1. wurtzite AlN (space group P63mc), Si_{Al}–Zr_{Al} complex, charge +1, spin 1/2, about C1 symmetry, nucleus: N with 3 Al at 1.86 to 1.88 Å and 1 Zr at 2.20 Å, 2.2 Å from the atom with the most spin: PBEsol on HSE06 geometries ¹⁴N isotropic hyperfine coupling constant -2.19 MHz, nitrogen-14 anisotropic hyperfine parameter (A∥ − a)/2 1.43 MHz, ¹⁴N nuclear quadrupole coupling constant 0.42 MHz, Voronoi spin population of the atom 0.049 electrons
2. wurtzite GaN (space group P63mc), Ca on Ga's site next to interstitial H, charge +1, spin 1/2, about C1 symmetry, nucleus: N with 3 Ga at 1.96 to 1.98 Å and 1 Ca at 2.28 Å, with the most spin: DD-PBE0 on HSE06 geometries ¹⁴N isotropic hyperfine coupling constant 23.5 MHz, nitrogen-14 anisotropic hyperfine parameter (A∥ − a)/2 32.8 MHz, ¹⁴N nuclear quadrupole coupling constant 3.52 MHz, Voronoi spin population of the atom 0.695 electrons
3. β-Si3N4, C_{Si}–Hf_{Si} complex, charge +1, spin 1/2, about C1 symmetry, nucleus: N with 3 Si at 1.74 to 1.75 Å, 2.89 Å from the atom with the most spin: PBEsol on HSE06 geometries ¹⁴N isotropic hyperfine coupling constant 3.43 MHz, nitrogen-14 anisotropic hyperfine parameter (A∥ − a)/2 3.44 MHz, ¹⁴N nuclear quadrupole coupling constant -1.67 MHz, Voronoi spin population of the atom 0.064 electrons
4. h-BN, O_{N}–v_{B} complex, at the measured lattice, charge 0, spin 1, about C2v symmetry, nucleus: N with 3 B at 1.44 to 1.46 Å, 2.37 Å from the atom with the most spin, mean of 2 alike: HSE06 ¹⁴N isotropic hyperfine coupling constant 7.18 MHz, nitrogen-14 anisotropic hyperfine parameter (A∥ − a)/2 1.42 MHz, ¹⁴N nuclear quadrupole coupling constant 0.40 MHz, EFG asymmetry parameter η 0.86, Voronoi spin population of the atom 0.043 electrons, atomic s spin population ρ_s (PAW sphere) 0.005 electrons